Calculated properties

Formula; Space group; System; Method; Summed spin population Σρ(Si) [electrons]; Summed spin population Σρ(Y) [electrons]
diamond cubic Si; Fd-3m; interstitial Y, charge +2, spin 1/2, about C3v symmetry; DD-PBE0 on HSE06 geometries; 0.83; 0.17